Simulation summary

Calculations on orthorhombic barium strontium magnesium arsenide (BaSrMgAs2) in Cmc2_1 with r2SCAN+rVV10 and r2SCAN yield an elastic constant C44 of 23.8 GPa, an elastic constant C55 of 33.6 GPa and an elastic constant C66 of 36.5 GPa.

Calculations on tetragonal silver cadmium aluminum oxide (AgCd2AlO4) in I-42m with r²SCAN yield an elastic constant C11 of 147 GPa, an elastic constant C12 of 119 GPa, an elastic constant C13 of 105 GPa, an elastic constant C33 of 109 GPa, an elastic constant C44 of 29.2 GPa and an elastic constant C66 of 34.5 GPa.

With r2SCAN and PBEsol+U, we obtain for orthorhombic Cu2MnS4Si in Pmn2_1 an elastic constant C11 of 126 GPa, an elastic constant C12 of 62.0 GPa, an elastic constant C13 of 56.2 GPa, an elastic constant C22 of 118 GPa, an elastic constant C23 of 53.4 GPa and an elastic constant C33 of 149 GPa.

With r2SCAN and HSE06, we obtain for orthorhombic F3ORu in P2_12_12_1 an elastic constant C11 of 43.7 GPa, an elastic constant C12 of 23.8 GPa, an elastic constant C13 of 8.0 GPa, an elastic constant C22 of 132 GPa, an elastic constant C23 of 36.2 GPa and an elastic constant C33 of 85.8 GPa.

With r2SCAN+rVV10 and r2SCAN, we obtain for monoclinic GeKS4Y in P2_1 an elastic constant C11 of 81.5 GPa, an elastic constant C12 of 15.4 GPa, an elastic constant C13 of 13.3 GPa, an elastic constant C22 of 75.2 GPa, an elastic constant C23 of 10.2 GPa and an elastic constant C33 of 43.0 GPa.

Calculations on orthorhombic Br3GeRb in Pna2_1 with r2SCAN+rVV10 and r2SCAN yield an elastic constant C11 of 19.1 GPa, an elastic constant C12 of 12.9 GPa, an elastic constant C13 of 6.3 GPa, an elastic constant C22 of 18.1 GPa, an elastic constant C23 of 8.6 GPa and an elastic constant C33 of 30.3 GPa.

Calculations on cubic copper iron chromium sulfide (CuFeCr4S8) in F-43m with r2SCAN+U and HSE06 yield an elastic constant C11 of 144 GPa, an elastic constant C12 of 69.2 GPa and an elastic constant C44 of 48.4 GPa.

With r2SCAN and HSE06, we obtain for monoclinic gadolinium yttrium oxide (Gd3Y13O24) in C2 an elastic constant C46 of -0.1 GPa.

With r2SCAN+U and HSE06, we obtain for rhombohedral manganese chromium tin oxide (MnCr2SnO6) in R3 an elastic constant C11 of 340 GPa, an elastic constant C12 of 158 GPa, an elastic constant C13 of 134 GPa, an elastic constant C33 of 267 GPa, an elastic constant C44 of 101 GPa and an elastic constant C14 of -3.8 GPa.

Calculations on Mg2MnSnO6 in R3 with r2SCAN+U and HSE06 yield an elastic constant C15 of -5.1 GPa.

With r2SCAN+rVV10 and r2SCAN, we obtain for monoclinic AuPS2 in Pm an elastic constant C11 of 131 GPa, an elastic constant C12 of 4.2 GPa, an elastic constant C13 of 13.3 GPa, an elastic constant C22 of 144 GPa, an elastic constant C23 of 9.5 GPa and an elastic constant C33 of 26.9 GPa.

Calculations on orthorhombic B4BaO7 in Pmn2_1 with r²SCAN yield an elastic constant C11 of 313 GPa, an elastic constant C12 of 104 GPa, an elastic constant C13 of 84.0 GPa, an elastic constant C22 of 348 GPa, an elastic constant C23 of 73.1 GPa and an elastic constant C33 of 344 GPa.

Calculations on monoclinic barium titanium molybdenum oxide (Ba3TiMo2O9) in C2 with r2SCAN+U and PBEsol+U yield an elastic constant C11 of 309 GPa, an elastic constant C12 of 101 GPa, an elastic constant C13 of 107 GPa, an elastic constant C22 of 294 GPa, an elastic constant C23 of 105 GPa and an elastic constant C33 of 301 GPa.

Calculations on monoclinic C12H14CuN4O5 in C2 with r2SCAN+rVV10 and HSE06 yield an elastic constant C44 of 10.0 GPa, an elastic constant C55 of 13.5 GPa, an elastic constant C66 of 8.7 GPa, an elastic constant C15 of 10.3 GPa, an elastic constant C25 of 4.2 GPa and an elastic constant C35 of -9.0 GPa.

Calculations on rhombohedral calcium scandium hafnium oxide (CaSc2HfO6) in R3 with r²SCAN yield an elastic constant C11 of 302 GPa, an elastic constant C12 of 145 GPa, an elastic constant C13 of 99.0 GPa, an elastic constant C33 of 228 GPa, an elastic constant C44 of 75.9 GPa and an elastic constant C14 of 10.5 GPa.

Calculations on Li2Ga2GeS6 in Fdd2 with r²SCAN yield an elastic constant C44 of 12.4 GPa, an elastic constant C55 of 22.1 GPa and an elastic constant C66 of 19.4 GPa.

With r²SCAN, we obtain for tetragonal strontium bismuth oxide (SrBi2O4) in I4_1 an elastic constant C16 of -6.0 GPa.

Calculations on monoclinic sodium iron oxide (Na4FeO3) in Cc with r2SCAN+U and HSE06 yield an elastic constant C46 of 4.1 GPa.

Calculations on orthorhombic barium silver tin sulfide (BaAg2SnS4) in I222 with r²SCAN yield an elastic constant C44 of 14.6 GPa, an elastic constant C55 of 16.7 GPa and an elastic constant C66 of 18.8 GPa.

With r²SCAN, we obtain for HfO2 in Pca21 an elastic constant C11 of 391 GPa, an elastic constant C12 of 149 GPa, an elastic constant C13 of 112 GPa, an elastic constant C22 of 419 GPa, an elastic constant C23 of 134 GPa and an elastic constant C33 of 411 GPa.

Calculations on orthorhombic B2Bi2O7Zn in Pba2 with r²SCAN yield an elastic constant C11 of 174 GPa, an elastic constant C12 of 66.0 GPa, an elastic constant C13 of 72.8 GPa, an elastic constant C22 of 134 GPa, an elastic constant C23 of 88.6 GPa and an elastic constant C33 of 180 GPa.

Calculations on rhombohedral Ag3F3O3W in R3 with r²SCAN yield an elastic constant C11 of 104 GPa, an elastic constant C12 of 81.2 GPa, an elastic constant C13 of 44.5 GPa, an elastic constant C33 of 52.3 GPa, an elastic constant C44 of 6.7 GPa and an elastic constant C14 of -1.9 GPa.

With r2SCAN+rVV10 and r2SCAN, we obtain for orthorhombic Cl2Zn an elastic constant C11 of 32.7 GPa, an elastic constant C12 of 13.2 GPa, an elastic constant C13 of 7.2 GPa, an elastic constant C22 of 20.4 GPa, an elastic constant C23 of 7.6 GPa and an elastic constant C33 of 37.1 GPa.

With r2SCAN+U and HSE06, we obtain for monoclinic barium thulium iron oxide (BaTmFe4O7) in P2_1 an elastic constant C11 of 157 GPa, an elastic constant C12 of 111 GPa, an elastic constant C13 of 79.0 GPa, an elastic constant C22 of 185 GPa, an elastic constant C23 of 105 GPa and an elastic constant C33 of 172 GPa.